DFT results

* cubic Ga<sub>12</sub>W (#204): r2SCAN (remark: doubtful) formation energy per atom 0.0 eV per atom
* MgLaNi2In2 (P-3m1): PBEsol formation energy per atom -0.3 eV per atom
* hexagonal AlMg<sub>3</sub>B<sub>8</sub> (#191): SG4 formation energy per atom -0.2 eV per atom
* Cu2InAlS2Se2 (P1): HSE06 formation energy per atom -0.7 eV per atom
* Hg2Pb2SSe3 (P3m1): SOGGA11 formation energy per atom -0.3 eV per atom
* K2TiBr4I2 (C2/m): PET-OMat-S (machine-learned potential) formation energy per atom -1.5 eV per atom
* trigonal MoNb<sub>2</sub>Se<sub>2</sub>Te<sub>4</sub> (#156): r2SCAN+rVV10 formation energy per atom -0.5 eV per atom
* orthorhombic NiRu<sub>5</sub>Nb<sub>2</sub> (#47): PET-OMat-S (machine-learned potential) formation energy per atom -0.1 eV per atom
* NaAgF2 (Pmma): SevenNet-0 (machine-learned potential) formation energy per atom -1.8 eV per atom
* triclinic C<sub>6</sub>H<sub>6</sub>N<sub>2</sub>O<sub>2</sub>Te (#2): r2SCAN+rVV10 formation energy per atom -0.1 eV per atom
* hexagonal NaKRbP (#186): vdW-DF2 (remark: doubtful: it includes the strain energy of another functional's geometry) formation energy per atom -0.4 eV per atom
* orthorhombic Au<sub>2</sub>GeTe<sub>3</sub> (#44): LDA formation energy per atom 0.2 eV per atom
* trigonal Ba<sub>3</sub>N<sub>2</sub> (#164): r2SCAN formation energy per atom -0.5 eV per atom [expt.: Ba3N2 (phase not stated): formation enthalpy = -363 kJ/mol (298 K)]
* orthorhombic ZnPd<sub>3</sub>Ca<sub>4</sub> (#25): HSE06 (remark: doubtful: it includes the strain energy of another functional's geometry) formation energy per atom -0.7 eV per atom
* AgSc3As2Te2 (P-4m2): LDA (remark: doubtful: it includes the strain energy of another functional's geometry) formation energy per atom -0.7 eV per atom
* tetragonal Ca<sub>2</sub>BaNP (#123): rSCAN (remark: doubtful: it includes the strain energy of another functional's geometry) formation energy per atom -1.0 eV per atom